Simulation summary

According to transition-state theory on r2SCAN+rVV10, the reaction O-H* + HfCp2Cl2 → O-Hf(C5H5)2Cl* + HCl (HfCp2Cl2 = dichlorobis(cyclopentadienyl)hafnium) at a full inhibitor layer of acetic acid (bound by AcOH + OH* → C2H3O2* + H2O; 3.4 per nm²) on a-SiO<sub>2</sub> slab with 4.1 surface OH per nm² (at a gas pressure of 10 Pa, in a 1.45 nm² simulation cell) (remark: not checked against measurements; a spectator ligand has slipped on or left its metal; an unconfirmed saddle; one patch of a glass that a learned potential made; the slab has a lower form; with estimated vibrations) has a log10 of the net rate per site in s⁻¹, ignoring competing reactions (150 °C) of -24.8, a log10 of the net rate per site in s⁻¹, ignoring competing reactions (250 °C) of -20.7 and a log10 of the net rate per site in s⁻¹, ignoring competing reactions (350 °C) of -17.8.